Calculated properties

Within r2SCAN+rVV10, antipolar ZrO₂ (orthorhombic, Pbca, No. 61) with site occupancies of 6.25% Nb (cation) and 3.12% N (anion) (no applied stress, one SQS realization with cell contents Zr₃₀Nb₂O₆₂N₂) (remark: not checked against measurements) is found to have a calculated electronic band gap (counting any defect levels) of 3.28 eV.
Mg-doped polar orthorhombic ZrO₂ (Pca2₁) with Mg on 6.25% of cation sites and charge-compensating vacancies on 3.12% of O sites (Zr₃₀Mg₂O₆₂ SQS supercell, one configuration, matched to the polar phase's (111) plane at +2% biaxial strain, own lowest-energy orientation) was studied in HSE06 on r2SCAN+rVV10 geometries (remark: not checked against measurements; the best-oriented polar phase is strongly distorted), where its calculated electronic band gap (counting any defect levels) equals 5.34 eV.
Within HSE06 on r2SCAN+rVV10 geometries, Sr/Hf co-substituted wurtzite AlN with cation-site fractions of 25% Sr and 25% Hf (stress-free, single Al₂₄Sr₁₂Hf₁₂N₄₈ special quasirandom structure, collective polarization reversal through the hexagonal-BN-like intermediate) is found to have a calculated electronic band gap (at the transition state) of 2.15 eV.
polar orthorhombic HfO₂ (space group Pca2_1) with 6.25% of the cations replaced by Ca and 6.25% by W (zero external stress, single Hf₂₈Ca₂W₂O₆₄ SQS cell, concerted ferroelectric switching by O migration across the cation layers via Pbcm) was studied in HSE06 on r2SCAN+rVV10 geometries, where its calculated electronic band gap (at the transition state) equals 3.83 eV.
layered hexagonal (held flat) AlN with Zn on 16.7% of the cation sites and Si on 16.7% of the cation sites (clamped to the wurtzite phase's (0001) plane at -3% biaxial strain, one quasi-random Al32Zn8Si8N48 cell) was studied in DFT-r2SCAN (remark: the same calculation in HSE06 missed its lab check), where its calculated electronic band gap (counting any defect levels) equals 2.54 eV.
layered hexagonal (held flat) GaN with Be on 16.7% of the cation sites and Si on 16.7% of the cation sites (stress-free, one quasi-random Ga32Be8Si8N48 cell) was studied in HSE06 on r2SCAN+rVV10 geometries (remark: this method missed its lab check), where its calculated electronic band gap (counting any defect levels) equals 2.96 eV.
layered hexagonal phase of ZnO with cerium on 4.17% of the cation sites and a compensating cation-vacancy concentration of 4.17% of those sites, constrained to stay flat (no applied stress, one SQS realization with cell contents Zn₄₄Ce₂O₄₈) was studied in DFT-PBEsol (remark: the same calculation in HSE06 missed its lab check), where its calculated electronic band gap (counting any defect levels) equals 1.09 eV.
Within HSE06 on r2SCAN+rVV10 geometries, Zn/Ti co-doped rocksalt Al₀.₆₇Sc₀.₃₃N with 8.33% Zn and 8.33% Ti on the cation sites (no applied stress, one SQS realization with cell contents Al₂₄Sc₁₆Ti₄Zn₄N₄₈) (remark: this method missed its lab check) is found to have a calculated electronic band gap (counting any defect levels) of 1.14 eV.
Within DFT (LDA), a (001) superlattice of perovskite SrTiO3 and SrHfO3 (3 and 1 cation planes in turn, stress-free, space group Pc) (remark: not checked against measurements) is found to have a calculated electronic band gap of 2.04 eV.
Ca/Si co-substituted wurtzite GaN with cation-site fractions of 8.33% Ca and 8.33% Si ((0001) layer under equibiaxial strain of 0%, one Ga₄₀Ca₄Si₄N₄₈ special quasi-random cell, domain-wall-free polarity inversion through the h-BN-like layered structure) was studied in HSE06 on r2SCAN+rVV10 geometries, where its calculated electronic band gap (at the transition state) equals 2.89 eV.
Within HSE06 on r2SCAN+rVV10 geometries, layered hexagonal phase of ZnO with zirconium on 4.17% of the cation sites and a compensating cation-vacancy concentration of 4.17% of those sites, constrained to stay flat (no applied stress, one SQS realization with cell contents Zn₄₄Zr₂O₄₈) (remark: this method missed its lab check) is found to have a calculated electronic band gap (counting any defect levels) of 2.60 eV.
Within HSE06 on r2SCAN+rVV10 geometries, Sr-doped polar orthorhombic Hf₀.₂₅Zr₀.₇₅O₂ (Pca2₁) with Sr on 6.25% of cation sites and charge-compensating vacancies on 3.12% of O sites (no applied stress, one SQS realization with cell contents Zr₂₃Hf₇Sr₂O₆₂) (remark: not checked against measurements) is found to have a calculated electronic band gap (counting any defect levels) of 5.06 eV.
Within DFT-r2SCAN, Y-doped polar orthorhombic ZrO₂ (Pca2₁) with Y on 12.5% of cation sites and charge-compensating vacancies on 3.12% of O sites ((001) film, -2% biaxial strain, one Zr₂₈Y₄O₆₂ SQS) (remark: not checked against measurements; a more distorted form of the stress-free polar phase is lower) is found to have a calculated electronic band gap (counting any defect levels) of 3.97 eV.
Within HSE06 on r2SCAN+rVV10 geometries, wurtzite GaN doped with 8.33% Fe on the cation sites (no applied stress, one SQS realization with cell contents Ga₄₄Fe₄N₄₈) (remark: this method missed its lab check) is found to have a calculated electronic band gap (counting any defect levels) of 2.85 eV.
Be/Hf co-doped zinc-blende GaN (4.17% Be and 4.17% Hf, as fractions of cation sites) (no applied stress, one SQS realization with cell contents Ga₄₄Be₂Hf₂N₄₈) was studied in HSE06 on r2SCAN+rVV10 geometries (remark: this method missed its lab check), where its calculated electronic band gap (counting any defect levels) equals 3.05 eV.
Within HSE06 on r2SCAN+rVV10 geometries, wurtzite Zn0.67Mg0.33O with Ge on 4.17% of the cation sites and compensating vacancies on 4.17% of the cation sites (stress-free, one quasi-random Zn28Mg16Ge2O48 cell, lowest unconstrained path found for polarization reversal in 48 formula units) is found to have a calculated electronic band gap (at the transition state) of 3.08 eV.
Within HSE06 on r2SCAN+rVV10 geometries, In-doped polar orthorhombic ZrO₂ (Pca2₁) with In on 6.25% of cation sites and charge-compensating vacancies on 1.56% of O sites (uniform switching through the tetragonal structure, (111) film, ε_biax = +2%, one quasirandom Zr₃₀In₂O₆₃ cell) is found to have a calculated electronic band gap (at the transition state) of 5.05 eV.
Within HSE06 on r2SCAN+rVV10 geometries, a SnS₂-supported HfSSe layer (S-Hf-Se bottom to top) in AbC AbC registry (sites labeled bottom to top, uppercase for anions and lowercase for cations, strained to the same lattice parameter) (remark: not checked against measurements) is found to have a calculated electronic band gap of 1.29 eV.
polar orthorhombic (Pca21) Hf0.5Zr0.5O2 with Mg on 3.12% of the cation sites and Ta on 6.25% of the cation sites (stress-free, one quasi-random Zr15Hf14Ta2MgO64 cell, uniform polarization reversal with oxygen crossing the cation planes, through Pbcm) was studied in HSE06 on r2SCAN+rVV10 geometries, where its calculated electronic band gap (at the transition state) equals 5.21 eV.
perovskite-phase SrZrO₃ with 2 yttrium substituted for strontium and 1 strontium vacancy for every 8 formula units (most stable configuration found, stress-free, Pm symmetry) was studied in DFT (LDA) (remark: not checked against measurements), where its calculated electronic band gap equals 3.83 eV.
Within HSE06 on r2SCAN+rVV10 geometries, Pca2₁ ZrO₂ with 6.25% Ce on the cation sites (biaxially strained (+3%) (001) film, single Zr₃₀Ce₂O₆₄ SQS, coherent polarization reversal by exchange of the polar and nonpolar spacer layers) is found to have a calculated electronic band gap (at the transition state) of 3.85 eV.
non-polar orthorhombic (Pbcn) Hf0.5Zr0.5O2 with Ba on 6.25% of the cation sites and Nb on 12.5% of the cation sites (stress-free, one quasi-random Hf13Zr13Nb4Ba2O64 cell) was studied in DFT-r2SCAN (remark: not checked against measurements), where its calculated electronic band gap (counting any defect levels) equals 3.52 eV.
a parallel bilayer of GaSe-type AlS in AbbA BccB stacking (stacking order: bottom → top, anions: uppercase) was studied in rev-vdW-DF2 with spin-orbit coupling (remark: not checked against measurements), where its calculated electronic band gap equals 1.83 eV.
Within HSE06 on r2SCAN+rVV10 geometries, Mg/Sn co-substituted wurtzite GaN with cation-site fractions of 12.5% Mg and 12.5% Sn (0 GPa, one Ga₃₆Mg₆Sn₆N₄₈ quasirandom supercell, lowest of the unconstrained ferroelectric switching paths found, 48 formula units) is found to have a calculated electronic band gap (at the transition state) of 2.08 eV.